- OH-terminated amorphous SiO2 (4.1 OH nm⁻²), reaction O-[C3H9Si]* + HfI4 → O-HfI3* + [C3H9Si]I at a full inhibitor layer of (dimethylamino)trimethylsilane (bound by SiMe3(NMe2) + H* → SiC3H9* + C2H7N; 2.8 per nm²), less one molecule per cell,, cell footprint 1.45 nm²: r2SCAN+rVV10 (remark: an unconfirmed saddle; one patch of a glass that a learned potential made; the slab has a lower form) transition-state Bader charge of the reacting O atom -1.53 e, transition-state Bader charge of the reacting Si atom 2.80 e, transition-state Bader charge of the reacting Hf atom 2.18 e, transition-state Bader charge of the reacting I atom -0.55 e